| formula | space group | case | method | remark | magnetic moment per atom [Bohr magnetons per atom] |
|---|---|---|---|---|---|
| Au2RuBr6 | R-3 | - | rVV10 | - | 0.12 |
| cubic Ni4N | - | (001) in-plane biaxial strain of -1.2% | MS-B86bl | doubtful: the cells may be in different spin or electronic states, so their differences needn't come from the stated change | 0.24 |